DFT (r2SCAN) gives GaRh₅Y₂B₂ in #127 a mean Bader atomic volume of yttrium of 12.8 Å3, a mean Bader atomic volume of rhodium of 17.2 Å3, a mean Bader atomic volume of gallium of 13.7 Å3 and a mean Bader atomic volume of boron of 8.0 Å3.
DFT (r2SCAN) predicts that Ni2GaAl in Fm-3m has a mean Bader atomic volume of nickel of 14.6 Å3, a mean Bader atomic volume of gallium of 12.2 Å3 and a mean Bader atomic volume of aluminum of 5.8 Å3.
DFT (r2SCAN) gives Al₉MgSc₂ in #123 a mean Bader atomic volume of scandium of 11.6 Å3, a mean Bader atomic volume of magnesium of 5.7 Å3 and a mean Bader atomic volume of aluminum of 19.6 Å3.
r²SCAN+rVV10 gives ZrHSeBr in R3m a mean Bader atomic volume of zirconium of 12.3 Å3, a mean Bader atomic volume of hydrogen of 5.7 Å3, a mean Bader atomic volume of selenium of 29.4 Å3 and a mean Bader atomic volume of bromine of 28.9 Å3.
r²SCAN+rVV10 predicts that NbTi₃Se₈ in #166 has a mean Bader atomic volume of titanium of 9.6 Å3, a mean Bader atomic volume of niobium of 13.2 Å3 and a mean Bader atomic volume of selenium of 28.7 Å3.
DFT (r2SCAN) gives Nb2CoZn3 in P63/mmc a mean Bader atomic volume of niobium of 16.1 Å3, a mean Bader atomic volume of cobalt of 13.9 Å3 and a mean Bader atomic volume of zinc of 13.3 Å3.
r²SCAN+U gives MoInZnO₄ in #74 a mean Bader atomic volume of zinc of 11.5 Å3, a mean Bader atomic volume of indium of 11.2 Å3, a mean Bader atomic volume of molybdenum of 12.1 Å3 and a mean Bader atomic volume of oxygen of 12.9 Å3.
DFT (r2SCAN) gives RuRb₂CsF₆ in #59 a mean Bader atomic volume of cesium of 35.8 Å3, a mean Bader atomic volume of rubidium of 25.7 Å3, a mean Bader atomic volume of ruthenium of 12.0 Å3 and a mean Bader atomic volume of fluorine of 15.7 Å3.
DFT (r2SCAN) predicts that IrMgGe₂ in #63 has a mean Bader atomic volume of magnesium of 6.0 Å3, a mean Bader atomic volume of iridium of 24.6 Å3 and a mean Bader atomic volume of germanium of 18.0 Å3.
DFT (r2SCAN) gives Sr2MnReN4 in Pmmn a mean Bader atomic volume of strontium of 17.6 Å3, a mean Bader atomic volume of manganese of 13.7 Å3, a mean Bader atomic volume of rhenium of 14.2 Å3 and a mean Bader atomic volume of nitrogen of 15.7 Å3.
DFT (r2SCAN) predicts that Ca2MgN2 in P21/c has a mean Bader atomic volume of calcium of 13.6 Å3, a mean Bader atomic volume of magnesium of 5.6 Å3 and a mean Bader atomic volume of nitrogen of 22.8 Å3.
r²SCAN+rVV10 predicts that TiTeSe in #11 has a mean Bader atomic volume of titanium of 10.2 Å3, a mean Bader atomic volume of tellurium of 35.1 Å3 and a mean Bader atomic volume of selenium of 30.1 Å3.